Calculations on Tl3SnSbSe4 in Cm with r2SCAN+rVV10 yield a magnetization M of 0.0 μ_B/atom.
With r2SCAN+U, we obtain for KMnVF6 in Imma, #74 a magnetization M of 0.0 μ_B/atom.
Calculations on AlSb (aluminium antimonide) in R-3m, #166 with DFT (PBE) yield a magnetization M of 0.0 μ_B/atom.
With DFT (PBE), we obtain for Cs3TlTeS in P-1 a magnetization M of 0.0 μ_B/atom.
With r2SCAN meta-GGA, we obtain for Mg2TcO4 in Imm2, #44 a magnetization M of 0.0 μ_B/atom.
Calculations on AgSbS2 (silver antimony disulfide) in C2, #5 with r2SCAN+rVV10 yield a magnetization M of 0.0 μ_B/atom.
With r2SCAN+rVV10, we obtain for CsNbN2 in I-42d, #122 a magnetization M of 0.0 μ_B/atom.
Calculations on K2SiP2 in Ibam, #72 with HSE06 hybrid DFT yield a magnetization M of 0.0 μ_B/atom.